When hexagonal AlNb3O6 (P6_322, No. 182) is calculated with DD-RSH-CAM with spin-orbit coupling, the theoretical band gap is 2.12 eV. We ran HSE06 hybrid DFT on Al3SiS6 (P-6) and found that its theoretical band gap is 2.91 eV. We ran r²SCAN+rVV10 on tetragonal Ag3TaS4 (I-42m, No. 121) and found that its theoretical band gap is 1.36 eV. When HgGaAlSiAs4 (Pc) is calculated with HSE06 hybrid DFT, the theoretical band gap is 1.54 eV.